We ran DD-PBE0 on HSE06 geometries on the Y interstitial in c-silicon (charge +1, spin 1, about C3v symmetry, nucleus: Si with 4 Si at 2.35 to 2.36 Å, 5.99 Å from the atom with the most spin, mean of 3 alike) (remark: the ground state is unsure; the isotropic part lacks core polarization) and found that its isotropic hyperfine constant a(²⁹Si) is -10.5 MHz and its A_dip(²⁹Si) (A∥ = A_iso + 2A_dip) is -0.19 MHz.
We ran r²SCAN on HSE06 geometries on a defect pair of an O monovacancy and the H interstitial in α-quartz silica (charge 0, spin 1/2, about C1 symmetry, nucleus: Si with 3 O at 1.62 to 1.64 Å, with the most spin) (remark: this charge is never the stable one; the isotropic part lacks core polarization) and found that its isotropic hyperfine constant a(²⁹Si) is -1177 MHz and its A_dip(²⁹Si) (A∥ = A_iso + 2A_dip) is -58.3 MHz.
When a defect pair of Si on the N site and the H interstitial in beta-silicon nitride (P6_3/m) (charge +1, spin 1/2, on the N site with 3 Si at a mean 1.74 Å, about Cs symmetry, nucleus: Si with 4 N at 1.68 to 1.97 Å and 1 Si at 2.36 Å, 2.36 Å from the atom with the most spin) is calculated with HSE06 (remark: this charge is never the stable one; the isotropic part lacks core polarization), the isotropic hyperfine constant a(²⁹Si) is 8.47 MHz and the A_dip(²⁹Si) (A∥ = A_iso + 2A_dip) is -13.9 MHz.
When a Si-on-Hf substitution in ordered Hf0.5Zr0.5O2 (Pc) (polar orthorhombic phase, Hf and Zr in alternate (001) planes, charge +1, spin 1/2, about C1 symmetry, nucleus: Si with 4 O at 1.62 to 1.70 Å and 1 Zr at 2.94 Å, part of the defect, 3.3 Å from the atom with the most spin) is calculated with PBEsol on HSE06 geometries (remark: the isotropic part lacks core polarization), the isotropic hyperfine constant a(²⁹Si) is 0.68 MHz and the A_dip(²⁹Si) (A∥ = A_iso + 2A_dip) is -0.31 MHz.